Compound, Space group, Functional, Calculated band gap [eV]
barium zirconium indium carbide (Ba3Zr3In2C2), "P-4m2, tetragonal", GGA-PBEsol, 0.00